Computed values

At the r2SCAN meta-GGA level, WP2 [Cmc21] (-1% biaxial strain in the (100) plane) shows a lowest optical phonon frequency at Γ (imaginary shown as negative) of 166.4 cm^-1.

At the PET-OMAD-S (machine-learned potential) level, Hf2ZrC2N [#107] shows a C44 of 133.7 GPa, an isotropic Poisson ratio (VRH) of 0.217, an aggregate compressional wave velocity VP of 6.377 km/s, a shear sound speed (polycrystalline) of 3.836 km/s and a Debye temperature ΘD from the average sound velocity of 550.2 K.

According to DFT-LDA, SnTe2 [P21/c] has a DOS near EF (about ±0.4 eV) of 0.217 states/eV per atom.

At the AM05 level, Ba2SrNSb [#123] shows an atomic volume of 31 A^3/atom.

At the HSE06 hybrid DFT level, ordered Zn0.5Hg0.5S [#31] shows an a-axis lattice constant of 4.011 Å, a b-axis length of 7.006 Å, a c lattice constant of 6.813 Å, a volumetric mass density of 5.726 g/cm3, an average distance from each atom to its closest neighbor of 2.402 Å and a distance from zinc to the closest atom in its first coordination shell of 2.372 Å.

According to HSE06 hybrid DFT, Ru4NiPd3P4 [P-43m] (remark: doubtful) has a DOS near EF (about ±0.4 eV) of 0.384 states/eV per atom.

At the N12 level, CaMg2Ag2 [#139] shows a lowest optical phonon frequency at Γ (imaginary shown as negative) of 88.27 cm^-1.

When unstrained ZnGeN2 (Pna21) is measured, the band gap is 3.4 eV (direct). At the HSE06 hybrid DFT level, β-NaFeO2-type zinc germanium nitride (-2% uniaxial strain along [100]) shows a calculated electronic band gap of 3.2 eV.

According to DFT (PBEsol), IrSi2 [I4/mcm] has an atomic volume of 14 A^3/atom.

At the rVV10 level, ZrWPtS6 [#156] shows a C33 of 45.69 GPa, a C44 of 16.40 GPa and an isotropic Poisson ratio (VRH) of 0.234.

According to r2SCAN meta-GGA, Ni2AuAg [#225] (on the lattice of Ni2AuSn) has a DOS near EF (about ±0.2 eV) of 1.159 states/eV per atom, an average Fermi velocity of 2.304 10⁵ m/s, a spin polarization near the Fermi level of -72.17 % and a largest local spin magnetic moment μ_spin of 0.445 Bohr magnetons.

According to MACE-MPA-0 (machine-learned potential), CaMgZn2Al2 [#164] has a formation enthalpy of -0.2 eV per atom.

According to DFT (PBEsol), MgScPtRh [F-43m] (remark: without LO-TO splitting) has a highest optical phonon frequency at Γ of 303 cm^-1.

At the DFT (PBEsol) level, Pb6S2TeSe3 [#8] shows a formation enthalpy of -0.5 eV per atom.

According to r2SCAN meta-GGA, VFeCoGa [#216] (+1.6% biaxial strain in the (001) plane) (remark: doubtful) has a total magnetic moment per atom of 0.3 μB per atom.

At the DFT-LDA level, YAlN2 [P3m1] shows an atomic volume of 14 A^3/atom.

At the DFT (PBEsol) level, enargite-type copper thiophosphate (-1.5% biaxial strain in the (010) plane) shows an energy relative to the unstrained structure of 3.819 meV/atom and an average of the two in-plane principal stresses (tension taken as positive) of -2.450 GPa.

At the PET-OMAD-S (machine-learned potential) level, ordered Ta0.5Nb2.5Ru [#139] shows a formation enthalpy of -0.2 eV per atom.

At the GFN1-xTB (tight binding) level, ordered Sn0.5Ge0.5 [#156] (remark: without LO-TO splitting) shows a highest optical phonon frequency at Γ of 264 cm^-1.

According to r2SCAN meta-GGA, In3P2 [P-3m1] (remark: doubtful) has a DOS near EF (about ±0.2 eV) of 0.336 states/eV per atom.

According to DFT-LDA, Ca2Sn2SiP [#99] has a DOS near EF (about ±0.2 eV) of 0.411 states/eV per atom.

According to DFT-LDA, Hf3NiIr2Cu3Al3 [Imm2] (remark: doubtful: it includes the strain energy of another functional's geometry) has a formation enthalpy of -0.6 eV per atom.

According to HSE06 hybrid DFT, K2ZnGeCl6 [#146] has a calculated electronic band gap of 4.9 eV.

Experimentally, LaPO4 (monazite, P21/c) has a shear modulus of 53 GPa and a Young's modulus of 133 GPa. According to SevenNet-l3i5 (machine-learned potential), lanthanum phosphate [#88] has a G_VRH of 39.17 GPa, an aggregate Young's modulus Y (VRH) of 106.9 GPa, a C11 of 204.3 GPa, a C12 of 106.7 GPa, a C13 of 98.23 GPa and a C33 of 174.9 GPa.

At the DFT (PBEsol) level, strontium metaphosphate [#12] shows a conduction-band effective mass of 0.48 m_e.

At the PET-OMAD-S+D3(BJ) (machine-learned potential) level, Li3VTe4 [P-43m] shows a formation enthalpy of -0.4 eV per atom.

According to HSE06 hybrid DFT, Cd2AlIn3O8 [R-3m] has a K0 of 154 GPa.

At the DFT (PBEsol) level, ordered Ga0.5In0.5S [#166] shows a G_VRH of 19.89 GPa, an aggregate Young's modulus Y (VRH) of 53.73 GPa, a C11 of 98.98 GPa, a C12 of 43.60 GPa, a C13 of 43.01 GPa and a C33 of 84.27 GPa.

According to WC, ScZr2PdCu2Al3 [#38] has an atomic volume of 17 A^3/atom.

According to r2SCAN meta-GGA, La2YCu3O6 [#12] has a volumetric mass density of 5.280 g/cm3, an average distance from each atom to its closest neighbor of 1.947 Å, an a-axis lattice constant of 6.481 Å, a b-axis length of 11.23 Å, a c lattice constant of 6.047 Å and a conventional unit cell angle β of 110.9 °.

According to r2SCAN meta-GGA, ordered PtIn0.2Al0.8 [#123] (on the lattice of Rh5InAl4) has a DOS near EF (about ±0.2 eV) of 0.285 states/eV per atom.

According to DFT (PBEsol), hexagonal LiO [P63/mmc] (+1.6% biaxial strain in the (0001) plane) has an energy relative to the unstrained structure of 2.229 meV/atom and an average of the two in-plane principal stresses (tension taken as positive) of 3.444 GPa.